MgCd2S3 (P3m1), biaxially strained by +3.6% in the (0001) plane by PET-OMat-S (machine-learned potential) => strain energy per atom 18.44 meV/atom, average of the two in-plane principal stresses (tension taken as positive) 3.191 GPa
Ru, biaxially strained by +1% in the (0001) plane by GFN1-xTB (tight binding) => strain energy per atom 4.202 meV/atom, average of the two in-plane principal stresses (tension taken as positive) 4.480 GPa